Simulation summary

Cd<sub>3</sub>LaZr<sub>2</sub> in P4/mmm; PBEsol; lowest zone-center optical phonon frequency (negative if imaginary): 64.65 cm^-1
Zn6SSeTe4 in Cm; PET-MAD-S 1.6 (machine-learned potential); lowest zone-center optical phonon frequency (negative if imaginary): 41.76 cm^-1
triclinic tetrathiafulvalene (C<sub>6</sub>H<sub>4</sub>S<sub>4</sub>), at a pressure of 0.5 GPa; HSE06+D3(BJ); lowest zone-center optical phonon frequency (negative if imaginary): 26.13 cm^-1
TiCoPtAl in F-43m; PET-OMat-S (machine-learned potential); lowest zone-center optical phonon frequency (negative if imaginary): 140.3 cm^-1